Computed values

GaAl3P4 (P-43m, no. 215), interstitial Si, alloy with an ordered atomic arrangement by DD-RSH-CAM (remark: a lower state may be missing; a charge may not be stable; this method missed its lab check) => E(-1/-2) - E_VBM 2.42 eV, E_CBM - E(-1/-2) 0.04 eV